DFT results

regular Ge-Ge bond with an added H atom near the GeO2/Ge(001) interface, z = 1.1 Å into Ge, with z = 0 at interface 1 by r2SCAN (remark: one site in one model; the passivant doesn't stay bonded at the defect; the defect moves or rebonds away from this site; includes a wider rearrangement of the stack; the same calculation in HSE06 missed its lab check) -> +1/-1 trap level above the germanium valence band edge 0.05 eV